[r2SCAN+U] BaHo2NiO5 (Immm): single-crystal elastic constant C44 = 63.5 GPa, single-crystal elastic constant C55 = 106 GPa, single-crystal elastic constant C66 = 48.2 GPa